Simulation summary

- 4H-SiC, complex formed by the H interstitial and a Ga dopant on a Si site (H<sub>i</sub>–Ga<sub>Si</sub>), 4H polytype, charge -1, spin 1/2, on the quasi-cubic site of Si, about Cs symmetry, nucleus: Si with 4 C at 1.85 to 1.90 Å, 3.9 Å from the atom with the most spin, mean of 2 alike: r²SCAN on HSE06 geometries (remark: this charge is never the stable one; the isotropic part lacks core polarization) isotropic ²⁹Si hyperfine coupling a -35.9 MHz, axial ²⁹Si hyperfine coupling b (A∥ = a + 2b) -4.16 MHz
- wurtzite AlN with Mg on 8.33% of the cation sites and Hf on 8.33% of the cation sites, (0001) film at +3% biaxial strain, one quasi-random Al40Mg4Hf4N48 cell, uniform polarization reversal through the layered hexagonal structure: HSE06 on r²SCAN+rVV10 geometries calculated band gap (at the transition state) 3.19 eV
- GaAlAs<sub>2</sub> (P-4m2) with a substitutional Zn concentration of 6.8×10²⁰/cm³ (6.25% of Al lattice sites), ordered alloy, periodic array of neutral dopants, at the undoped r2SCAN lattice, no spin-orbit coupling: HSE06 on r²SCAN geometries (remark: this method missed its lab check) rise of the absorption edge 0.174 eV, optical effective mass of the holes 0.470 m_e, unscreened plasma energy 1.42 eV
- reaction cyclo[C(CH3)CH2CH2CHCH]* → MeCpH* + H* on Hf/N-terminated HfN(100), MeCpH: 1-methylcyclopentadiene: harmonic transition-state theory on optB88-vdW//rev-vdW-DF2 (remark: the same calculation in rev-vdW-DF2 missed its lab check on barriers) log10 of the forward rate constant in s⁻¹ (200 °C) 2.4, log10 of the forward rate constant in s⁻¹ (300 °C) 4.4, log10 of the forward rate constant in s⁻¹ (400 °C) 5.8, log10 of the backward rate constant in s⁻¹ (300 °C, per site at unit coverages) 2.4
- amorphous In-Ga-Zn oxide (In:Ga:Zn = 2:3:1), nearest metal to an H on metal at interstitial H (charge -1): LAK on r²SCAN geometries (remark: such values missed their lab check, which had only other elements; a learned potential made the glass; some sites aren't minima in HSE06; some sites include a lasting rearrangement of the glass; most sites probably have a lower form) size of the quadrupole coupling C_Q of ¹¹⁵In (mean over 11 sites where that is In) 272 MHz, size of the quadrupole coupling C_Q of ¹¹⁵In (lowest of 11 sites where that is In) 127 MHz, size of the quadrupole coupling C_Q of ¹¹⁵In (highest of 11 sites where that is In) 403 MHz, scatter (1σ) of the size of the quadrupole coupling C_Q of ¹¹⁵In (over 11 sites where that is In) 84 MHz, size of the quadrupole coupling C_Q of ¹¹⁵In (mean over the 5 sites where it's bonded to 4 O and 1 H) 284 MHz, size of the quadrupole coupling C_Q of ¹¹⁵In (mean over the 6 sites where it's bonded to 5 O and 1 H) 261 MHz
- borosilicate glass (BSG) with 4 B atoms per 15 Si atoms (Si<sub>30</sub>B<sub>8</sub>O<sub>72</sub> cell), reaction Si-O + H2 → Si-H + H-O of one molecule with one Si-O bond, at one 1.63 Å bond picked for a low transition state and for a low product, with the attacked Si bonded to 4 O, and the leaving O to 1 B and 1 Si at an angle of 137° to the bond: PBE0-D3(BJ) on r²SCAN+rVV10 geometries (remark: the glass is a bond-switching model) calculated gap of the cell at Γ (before the molecule comes) 8.28 eV, calculated gap of the cell at Γ (with the molecule beside it, before it reacts) 8.31 eV, calculated gap of the cell at Γ (at the transition state) 8.05 eV, calculated gap of the cell at Γ (in the product) 8.39 eV
- perovskite SrTiO3, (001) film at 0% biaxial strain, space group P1, pseudocubic axes a ≤ b: DFT (LDA) (remark: the same calculation in r2SCAN+rVV10 missed its lab check; functionals disagree on how polar it is; the cell is polar, so this may be a frozen ferroelectric's response; its symmetry isn't settled; r2SCAN+rVV10 missed a lab check of how strain shifts anatase's soft mode; omits the quantum motion that keeps real SrTiO3 non-polar) soft-mode share of the ionic permittivity along a 0.59, soft-mode share of the ionic permittivity along b 0.72, soft-mode share of the ionic permittivity along c 0.33
- C (space group Fd-3m), Ti on C's site, charge +1, spin 1/2, about C1 symmetry, nucleus: Ti with 12 C at 1.81 to 2.61 Å, part of the defect and with the most spin: DFT-HSE06 (remark: transition-metal guests' couplings missed their lab check; the orbital term is left out, and may be large) axial ⁴⁷Ti hyperfine coupling b (A∥ = a + 2b) -7.47 MHz
- the reaction MoCp(CO)2(NO)(g) + 8/3 O3(g) → Mo(s) + 4 CO2(g) + 3 CO(g) + 5/2 H2(g) + 1/2 N2(g): rev-vdW-DF2 (remark: this method missed its lab check, putting depositions too far uphill) electronic reaction energy -17.65 eV, reaction free energy with each gas at 1 bar (200 °C) -22.22 eV, reaction free energy with each gas at 1 bar (300 °C) -23.06 eV, reaction free energy with each gas at 1 bar (400 °C) -23.91 eV
- amorphous InGaO_x (In/Ga = 2/1), O atom (bonded to 4 In; 3.57 Å from the defect) at an O vacancy holding one H (charge +1; as H on metal; the missing O was bonded to 2 In and 2 Ga; nearest metals Ga at 1.8 Å, In at 2.2 Å, Ga at 2.3 Å, In at 2.4 Å and Ga at 3.4 Å): LAK on r²SCAN geometries (remark: such values missed their lab check; a learned potential made the glass; the structure isn't a minimum in HSE06) quadrupole coupling C_Q of ¹⁷O -2.62 MHz
- α-Al2O3 (space group R-3c), C on Al's site next to Mg on Al's site, charge -1, spin 1/2, about C1 symmetry, nucleus: Mg with 6 O at 1.94 to 2.10 Å, part of the defect, 2.96 Å from the atom with the most spin: DFT-HSE06 (remark: the isotropic part lacks core polarization) principal ²⁵Mg hyperfine value (smallest in size) -0.28 MHz, principal ²⁵Mg hyperfine value (middle in size) -0.38 MHz, principal ²⁵Mg hyperfine value (largest in size) -0.86 MHz
- Hf in place of one N atom 4.8 Å below the N-terminated ε-TaN(10-11) surface, Hf relaxes off the site: rev-vdW-DF2 (remark: this method missed its lab check on pure metals; metastable, as a structure with a displaced host atom lies over 1 eV lower) substitution energy (Hf taken from solid Hf, N returned to gaseous NH3 minus 3/2 H2) 10.75 eV
- near-interface P_Si in the SiO<sub>2</sub>/Si<sub>3</sub>N<sub>4</sub> system, 0.9 Å into the amorphous SiO2 from interface 2, at a site bonded to 1 N + 3 O, Fermi level at the VBM of amorphous Si3N4, against black P and Si: DFT-r2SCAN (remark: one site in one model; not checked against measurements) formation energy (charge +1) 1.91 eV, formation energy (charge 0) 3.73 eV, formation energy (charge -1) 5.42 eV
- a-In–Ga–Zn–O with cation ratio In:Ga:Zn = 1:4:1, O atom (bonded to 3 Ga at 1.84 to 1.87 Å), defect-free, quenched sample 3: r²SCAN with semicore states (remark: such values missed their lab check; a learned potential made the glass) quadrupole coupling C_Q of ¹⁷O 6.09 MHz
- clean monoclinic HfO<sub>2</sub>(001) slab, C atom (bonded to 3 H and C; one of 2 alike) of intact adsorbed AlMe2(OiPr), coverage 0.95 per nm²: HSE06 ΔSCF on r²SCAN+rVV10 geometries (remark: its lab check passed, but had no case like this; the surface is metastable, as it has a lower form; at best metastable, as a reacted form is lower; a bond of the surface opens) core-level C 1s binding energy (from the vacuum level of the adsorbate-free surface, calibrated to one measured line) 290.12 eV
- Zr (space group P6<sub>3</sub>/mmc), Au_Zr at the prismatic ⟨a⟩ edge dislocation, Burgers vector 1/3⟨11-20⟩, line along [0001], glide plane (1-100), one defect per 10.2 Å of line: r²SCAN on PBEsol geometries (remark: this method missed its lab check in other metals) binding energy to the dislocation (positive if they attract) 0.90 eV
- CH<sub>2</sub>CCH(CH<sub>2</sub>)O* → CH<sub>2</sub>CH(O)CCH* + H* on Ir(100): RPBE//rev-vdW-DF2 (remark: not checked against measurements) reaction energy (each species adsorbed separately) -0.18 eV
- α-cristobalite SiO2(101) with 4.9 Cl per nm², etch step (*O)3SiCl + HF(g) → (*O)2SiClF + *OH (HF breaking the Si-O back bond), 1.63 nm² cell: HSE06-D3(BJ)//r²SCAN+rVV10 with a CCSD(T) cluster correction (remark: r2SCAN+rVV10 missed its lab check on barriers) activation barrier (from the adsorbed state) 1.42 eV, transition-state energy (relative to the separated reactants) 1.24 eV, reverse barrier 0.58 eV, overall barrier (largest rise from any state to a later one) 1.42 eV
- alpha-GaN, complex formed by a Fe dopant on a Ga site and a Cd dopant on a Ga site (Fe<sub>Ga</sub>–Cd<sub>Ga</sub>), charge 0, spin 2, about C1 symmetry, nucleus: Ga with 4 N at 1.93 to 1.97 Å, 3.19 Å from the atom with the most spin: DD-PBE0 on HSE06 geometries quadrupole coupling eQVzz/h of ⁶⁹Ga 10.9 MHz, net spin on the atom (in its Voronoi cell) 0.011 electrons
- BaF2 (space group Fm-3m), cleavage on the (211) plane, fluorite-type structure, cut between atomic planes 1.26 Å apart, with Ba and F outermost on both sides: r²SCAN+rVV10 on r²SCAN geometries (remark: not checked against measurements; the clean faces are a reconstruction, which may need heat to form) relaxed work of separation (both faces together, in the 1×1 cell) 1.278 J/m²
- Si(111), with one H on each top Si atom, one impact of a neutral 25 eV Ar atom, incident along the normal, aimed at a point 0.1 Å from the highest Si atom, on a line that passes 0.10 Å from H 1.5 Å above the top and 0.10 Å from Si at the top, slab at 0 K: r²SCAN molecular dynamics (remark: one trajectory, not a mean) kinetic energy of the atoms that stay (at the run's end, after 368 fs) 1.42 eV, gain in potential energy (at the run's end, after 368 fs) 11.32 eV, energy carried off by the damping that stands for the surrounding solid (at the run's end, after 368 fs) 4.91 eV
- Ru(0001) with 1.0 I/nm² on the terrace, etch step *RuI + *I → RuI2(g) (the Ru is an adatom, and takes I from the terrace), 1.01 nm² cell: r²SCAN+rVV10 (remark: not checked against measurements; the open-shell product is less sure) desorption energy of the gaseous product 6.10 eV
- MoSi<sub>2</sub> (space group I4/mmm), Si interstitial (Si<sub>i</sub>): DFT-r2SCAN (remark: this method missed its lab check on diffusion in compounds) migration barrier (in the basal plane) 0.36 eV
- In–P bond cleavage in In(OH)<sub>2</sub>(H<sub>2</sub>O)-PH<sub>2</sub> (a cluster model of InP) by HCl in aqueous solution, 3 further explicit waters, etchant at 1 mol/L, its parts already together, a path on which the metal first binds the new group: r²SCAN-D4/SMD//B3LYP-D4 (remark: this method missed its lab check; includes the metal's uptake of water; the metal may hold too few waters) Gibbs energy of the reactant complex relative to the separated reactants (25 °C) -55.5 kJ/mol, Gibbs energy of the first transition state relative to the separated reactants (In-Cl forms and In-O breaks, 25 °C) -39.0 kJ/mol
- ZnInGaO<sub>4</sub> (space group R3m), Gd dopant on an In site (Gd<sub>In</sub>), ordered model, neutral, 1e20 defects/cm³: PBEsol (partly with r²SCAN force constants) + T-matrix and Boltzmann transport (remark: the same calculation in r2SCAN missed its lab check; the real, disordered material conducts heat much less well) mean phonon-defect scattering rate from the force-constant change alone (0.5 THz) 0.0028 ns⁻¹, mean phonon-defect scattering rate from the force-constant change alone (1 THz) 0.043 ns⁻¹, mean phonon-defect scattering rate from the force-constant change alone (1.5 THz) 0.23 ns⁻¹, mean phonon-defect scattering rate from the force-constant change alone (2 THz) 0.95 ns⁻¹, mean phonon-defect scattering rate from the force-constant change alone (3 THz) 13 ns⁻¹, mean phonon-defect scattering rate from the force-constant change alone (4 THz) 21 ns⁻¹
- the reaction AlClI* → AlCl* + I* on Al-terminated Ni2Al3(10-11): harmonic transition-state theory on optB88-vdW//rev-vdW-DF2 (remark: the same calculation in rev-vdW-DF2 missed its lab check on barriers) log10 of the forward rate constant in s⁻¹ (200 °C) 10.3, log10 of the forward rate constant in s⁻¹ (300 °C) 10.6, log10 of the forward rate constant in s⁻¹ (400 °C) 10.9, log10 of the backward rate constant in s⁻¹ (300 °C, per site at unit coverages) 6.1
- the reaction Zr(N(CH3)2)3(Cp)* → Zr(N(CH3)2)3* + (Cp)* on Si-terminated ZrSi2(021) (axes c < a < b): rev-vdW-DF2 (remark: this method missed its lab check; the path may rise further; only an estimate, as no saddle converged) activation barrier from the adsorbed reactant 1.01 eV, energy of the transition state relative to the gas-phase reactant -0.36 eV
- SiH<sub>3</sub>CH<sub>3</sub>* dissociation into SiH<sub>2</sub>CH<sub>3</sub>* and H* on Si-terminated CoSi<sub>2</sub>(111) with 5.4 preadsorbed Co atoms per nm², 1.12 nm² cell: harmonic transition-state theory on rev-vdW-DF2 (remark: this method missed its lab check on clean surfaces' barriers; the saddle has no imaginary mode on a rigid slab) log10 of the backward rate constant in s⁻¹ (300 °C, per site at unit coverages) 7.6, log10 of the reaction probability per collision from the gas (300 °C) 0.0
- Si-H bond cleavage in Si(SiH<sub>3</sub>)<sub>3</sub>-H (Si cluster model) by aqueous F⁻, no further explicit waters, etchant at 1 mol/L, associative path: DLPNO-CCSD(T)/CBS//B3LYP-D4 plus ωB97M-V/SMD solvation (remark: this method missed its lab check; no saddle was found, so a constrained structure stands in for it; in ωB97M-V/SMD it lies below a neighboring minimum, so is no barrier from that side; with so few waters the separated reactants lie too high, so the etchant seems too reactive) Gibbs energy of the second transition state relative to the separated reactants (Si-H breaks, 25 °C) 69.5 kJ/mol
- NiSi<sub>2</sub> (space group Fm-3m), vacancy-assisted Ag migration, on Si's site, paired with a vacancy of Si: PBEsol on r²SCAN geometries (remark: not checked against measurements) solute-vacancy binding energy (positive if they attract) -0.25 eV
- W (space group Im-3m), periodically ordered alloy containing 1 In_W per 16 W lattice sites, neutral W15In cell of symmetry Pm-3m: RPBE mean lattice constant a (of the host's cell) 3.212 Å
- sublimation Ti2(C7H12N3)4(NtBu)2(s) → Ti2(C7H12N3)4(NtBu)2(g) (C7H12N3 has SMILES C1CN=C2[N-]CCCN2C1), molecular crystal, space group Pbca, 4 formula units per primitive cell: r²SCAN-D4//rev-vdW-DF2 (remark: the same calculation in rev-vdW-DF2 missed its lab check on differences between like compounds) static sublimation energy (no vibrations) 198.5 kJ/mol, sublimation enthalpy at 298 K (estimated as the static energy minus 2RT) 193.5 kJ/mol, D4 dispersion part of the static sublimation energy 138.8 kJ/mol